DFT results

We ran DD-r2SCAN on interstitial N in α-quartz SiO2 (P3221) (net spin 1 μB at charge -2 and 0 μB at charge -3, in a metastable form at charge -3) (remark: one charge is never the lowest (negative U); an unsure charge correction; such values missed their lab check) and found that its reorganization energy in charge state -2, from the optimized geometry of charge state -3 is 2.30 eV and its reorganization energy in charge state -3, from the optimized geometry of charge state -2 is 2.21 eV.